First-principles data

G0W0@r²SCAN + r²SCAN relaxation energies predicts that substitutional rhenium on the zinc site (ReZn) in ordered ZnSe0.25S0.75 in P-43m, #215 (atomically ordered alloy) (remark: spin-orbit coupling matters here, and is left out; less sure for a partly filled d or f shell; the host's gap may be too narrow; not converged with the cell's size; not checked against measurements) has a transition level ε(2+/+) measured from the VBM of 1.05 eV.

DD-r²SCAN gives a tin vacancy (VSn) in rutile tin(IV) oxide in P42/mnm, #136 (spin-polarized, total moment 1 μB at charge state -3 and 0 μB at charge state -4) (remark: an unsure charge correction; such values missed their lab check) a vertical optical ionization energy, electron to the conduction band, initial charge state -4 of 2.11 eV and a vertical emission energy for recombination of a valence band hole with the defect in charge state -4 of 1.88 eV.

HSE gives S on N's site next to a vacancy of Ga in wurtzite GaN in P63mc (charge 0, spin 1, about C1 symmetry, nucleus: S with 3 Ga at 2.25 to 2.29 Å, part of the defect, 3.07 Å from the atom with the most spin) a ³³S quadrupolar coupling constant CQ of 4.13 MHz, an electric field gradient asymmetry parameter of 0.08, a spin density integrated over the atom's Voronoi cell of 0.055 electrons, a Ns↑ − Ns↓ in the atom's PAW sphere of 0.008 electrons, a p contribution to the site's PAW-sphere spin magnetisation of 0.035 electrons and a d-orbital spin population in the atom's PAW sphere of 0.001 electrons.

transition-state theory on r²SCAN+rVV10 predicts that a single Ru adatom on graphene under 1.5% of biaxial tension (remark: this method missed its lab check on barriers) has a hopping rate per path in the easiest direction at 25 °C of 4600 s⁻¹, a hopping rate per path in the easiest direction at 100 °C of 360000 s⁻¹, a hopping rate per path in the easiest direction at 250 °C of 5.1e+07 s⁻¹ and a hopping rate per path in the easiest direction at 400 °C of 8e+08 s⁻¹.

HSE gives substitutional rhenium on the silicon site (ReSi) in low quartz (silicon(IV) oxide) (charge +1, spin 1, about C2 symmetry, nucleus: Si with 4 O at 1.59 to 1.66 Å, 3.24 Å from the atom with the most spin, mean of 2 alike) (remark: the isotropic part lacks core polarization) a ²⁹Si A-tensor principal component of least magnitude of -6.70 MHz, an intermediate-magnitude principal value of the ²⁹Si hyperfine tensor of -7.08 MHz and a silicon-29 hyperfine interaction along the principal axis of strongest coupling of -9.97 MHz.

DD-PBE0 on HSE06 geometries predicts that Sc on Hf's site next to Sn on Hf's site in monoclinic HfO2 in P21/c (charge 0, spin 1/2, about C1 symmetry, nucleus: Sc with 7 O at 2.05 to 2.34 Å, part of the defect, 2.19 Å from the atom with the most spin) has a spin density integrated over the atom's Voronoi cell of -0.009 electrons.

GGA-PBEsol predicts that P21/c monoclinic Hf0.5Zr0.5O2 with 3.12% Al and 3.12% Gd cation-site substitution and 1.56% compensating O-site vacancies (relaxed lattice parameters and positions (zero stress), one Hf15Zr15AlGdO63 SQS, no configurational averaging) (remark: not checked against measurements) has a shortest lattice parameter of the pseudocubic cell of 5.124 Å, a length of the middle pseudocubic axis of 5.189 Å and a longest edge of the pseudocubic cell of 5.274 Å.

optB88-vdW//rev-vdW-DF2 gives Hf(CH3O)(MeCp)2(NH2) adsorbed on Hf/N-terminated HfN(100) (remark: the same calculation in rev-vdW-DF2 missed its lab check) a ΔE_form, energy zero set by solid Hf and CH4, H2O, NH3 and H2 gases of 6.67 eV.

RPBE on r²SCAN geometries predicts that interstitial B in amorphous Ni60Nb40 (starting positions at the largest voids, after relaxation, mean over sites) (remark: the same calculation in r2SCAN missed its lab check; a learned potential made the glass; single hops understate the barrier to diffusion) has a lowest single-hop migration barrier of 0.94 eV.

r²SCAN predicts that an O atom (bonded to 4 In; 3.60 Å from the defect) at interstitial H (charge +1; as a hydroxyl; nearest metals In at 2.6 Å, In at 2.8 Å, In at 2.8 Å, Ga at 3.3 Å and In at 3.6 Å) in amorphous indium gallium oxide with an atomic In:Ga ratio of 2:1 (remark: such values missed their lab check; a learned potential made the glass) has a ¹⁷O QCC (C_Q) of 2.80 MHz and a quadrupolar asymmetry parameter ηQ of 0.36.

RPBE//rev-vdW-DF2 gives the Co(CO)3(NO) adsorbate on the CoAl(110) slab with mixed Al–Co termination and a pre-existing adlayer of 4.4 CH3 units per nm² (supercell area of 0.91 nm²) (remark: a rough estimate, and no saddle) a penetration energy of the molecule through the preadsorbed layer vs. gas phase of 1.78 eV.

LAK on r²SCAN geometries gives an In atom (bonded to 5 O at 2.05 to 2.18 Å) in amorphous In-Ga-Zn oxide (In:Ga:Zn = 2:1:3) (defect-free, quenched sample 7) (remark: such values missed their lab check, which had only other elements; a learned potential made the glass) a nuclear quadrupole interaction constant C_Q(¹¹⁵In) of 157 MHz.

TASK on r²SCAN geometries predicts that InSb (space group F-43m) doped with 4.5×10²⁰ cm⁻³ C occupying 3.12% of the Sb sublattice (neutral dopants in a periodic supercell, lattice constants fixed at the undoped r2SCAN+rVV10 values, without SOC) (remark: the same calculation in HSE06 missed its lab check) has a calculated bandgap shift upon doping, measured between the host-like band edges of -0.250 eV.

r²SCAN+rVV10 predicts that a zero-bias junction of FE Hf0.5Zr0.5O2(001) (Pca2_1) with Ti-terminated TiN(111) on both sides (8 cation planes thick, ordered alloy, rock-salt TiN strained to fit the film, abrupt single-domain model, polarization counted from cubic fluorite, with Al in place of the metal of the electrode's first plane at its top interface, polarized toward the top interface, planes counted from the interface that the polarization points away from) (remark: not checked against measurements; the film became distorted at an interface) has an out-of-plane polar cation–anion displacement in cation layer 2 of 0.25 Å, an out-of-plane polar cation–anion displacement in cation layer 3 of 0.26 Å, an out-of-plane polar cation–anion displacement in cation layer 4 of 0.26 Å, an out-of-plane polar cation–anion displacement in cation layer 5 of 0.26 Å, an out-of-plane polar cation–anion displacement in cation layer 6 of 0.26 Å and an out-of-plane polar cation–anion displacement in cation layer 7 of 0.18 Å.

rev-vdW-DF2 predicts that the band of the C-N stretch of NH bonded to C and two Mo (mixed with the bend of CH bonded to two C and two Mo; one mode per cell) at the reacting site after the step aniline → NHPh* + H* (aniline dissociates at a bond to H) on pristine Mo(110) slab (1.1 nm² surface cell) (remark: not checked against measurements; the product may have lower forms) has an integrated IR absorption intensity per cell, polarised along the surface normal of 0.2 km/mol.

HSE gives the magnesium-carbon pair (MgSi–CSi) in 4H-carborundum in P63mc, #186 (4H polytype, charge -1, spin 1/2, on the quasi-cubic site of Si and the quasi-cubic site of Si, about C1 symmetry, nucleus: C with 4 C at 1.57 to 1.67 Å, part of the defect, 1.57 Å from the atom with the most spin) an isotropic HFCC for ¹³C of -21.4 MHz, a dipolar part of the ¹³C hyperfine interaction, (A∥ − A_iso)/2 of 1.31 MHz, a spin density integrated over the atom's Voronoi cell of -0.004 electrons, a Ns↑ − Ns↓ in the atom's PAW sphere of -0.003 electrons and a p contribution to the site's PAW-sphere spin magnetisation of -0.009 electrons.